Q: What does PBEsol give for As2Ir2Sr (I4/mmm, tetragonal) (with the lattice vectors of SrNi2As2)?
A: The near-Fermi-level density of states (DOS, window half-width ≈ 0.2 eV) is 0.737 states/eV per atom, the Drude ħω_p (rms average over x, y and z) is 3.565 eV, the bare in-plane plasma frequency ωp,ab is 3.163 eV, the Drude ħω_p (c-axis component) is 4.256 eV, the ⟨ρλ⟩ (orientational average) is 14.90 10⁻¹⁶ Ω m² and the ab-plane ρ × λ is 16.20 10⁻¹⁶ Ω m².

Q: What does PBEsol give for Ta2Fe3Mn (R-3m) (remark: doubtful)?
A: The near-Fermi-level density of states (DOS, window half-width ≈ 0.2 eV) is 1.149 states/eV per atom, the spin polarization ratio near the Fermi energy is -13.44 %, the Hill shear modulus is 118.0 GPa, the Young's modulus (Voigt–Reuss–Hill average) is 303.2 GPa, the elastic stiffness constant C11 is 424.1 GPa and the elastic stiffness constant C12 is 185.3 GPa.

Task: estimate the r2SCAN+D3(BJ) result for Ba2SrMg (P4/mmm).
Answer: near-Fermi-level density of states (DOS, window half-width ≈ 0.2 eV) 1.163 states/eV per atom and average vF 2.752 10⁵ m/s

Task: estimate the r2SCAN result for AlLa3S (Pm-3m, cubic) (with the lattice vectors of La3ScS).
Answer: near-Fermi-level density of states (DOS, window half-width ≈ 0.2 eV) 0.612 states/eV per atom